Simulation summary

Within DFT-PBEsol, a neutral iron vacancy (VFe) (next to 4 Fe and 4 Sn) in Fe3Sn (Fm-3m) (supercell size: 32 atoms) is found to have a density of states within about 0.4 eV of the Fermi level of 0.895 states/eV per atom, a spin polarisation near the Fermi level of -39.34 %, a net spin moment of the cell of 48.35 μB and a largest spin moment on one atom of 2.562 μB.